| Formula | System | Method | Remark | log10 of the rate constant (s⁻¹) for reaction from the adsorbed state at 300 °C | log10 of the rate constant (s⁻¹) for reaction from the adsorbed state at 400 °C |
|---|---|---|---|---|---|
| OH-terminated α-cristobalite SiO$_2$(101) with 4.9 OH nm⁻² as single silanols | reaction O-ZnMe* + NH3 → O-Zn(NH2)* + CH4 (co-reactant's ligand exchange; following O-H* + ZnMe2 → O-ZnMe* + CH4; the grafted Zn is bonded to one O of the surface), 1.63 nm² cell | transition-state theory on rev-vdW-DF2//r2SCAN+rVV10 | r2SCAN+rVV10 missed its lab check on barriers | 4.1 | 5.3 |